DFT results

Al₃Ni [Pnma], off-stoichiometric, +0.2 at.% Ni; PBEsol + dilute-defect thermodynamics (remark: the same calculation in r2SCAN missed its lab check on diffusion in compounds; a lower path may exist); total effective activation energy Q_b for diffusion parallel to the b axis by the Al antisite/vacancy defect pair at 300 °C, sum of formation and migration terms 6.62 eV; total effective activation energy Q_b for diffusion parallel to the b axis by the Ni antisite/vacancy defect pair at 300 °C, sum of formation and migration terms 2.27 eV
Cu₃Al [Pmmn], off-stoichiometric with 0.2 at% extra Cu, axes chosen so that a < b; RPBE + dilute-defect thermodynamics (remark: the same calculation in r2SCAN missed its lab check on diffusion in compounds; a lower path may exist); effective activation energy for diffusion along c via the Al antisite-vacancy pair at 300 °C (formation + migration) 2.22 eV; effective activation energy for diffusion along c via the Cu antisite-vacancy pair at 300 °C (formation + migration) 1.89 eV; total effective activation energy along c for diffusion by vacancy pairs (divacancies) at 300 °C, formation plus migration 2.77 eV
Al₃Zr [I4/mmm], 0.2 at% Al above stoichiometry, D0_23 (tI16) polymorph; RPBE + dilute-defect thermodynamics (remark: the same calculation in r2SCAN missed its lab check on diffusion in compounds; a lower path may exist); effective activation energy for diffusion along c via the Al antisite-vacancy pair at 300 °C (formation + migration) 4.54 eV; total effective activation energy along c for diffusion by vacancy pairs (divacancies) at 300 °C, formation plus migration 4.49 eV; c-axis effective activation energy for diffusion mediated by Al interstitials at 300 °C, E_f + E_m 2.99 eV; c-axis effective activation energy for diffusion mediated by Zr interstitials at 300 °C, E_f + E_m 8.92 eV
CuAl [C2/m], 0.2 at.% Al-rich, unit cell with β = 125°; r²SCAN + dilute-defect thermodynamics (remark: this method missed its lab check on diffusion in compounds; a lower path may exist); effective activation energy for diffusion along a via the Al antisite-vacancy pair at 300 °C (formation + migration) 1.55 eV; effective activation energy for diffusion along a via the Cu antisite-vacancy pair at 300 °C (formation + migration) 3.71 eV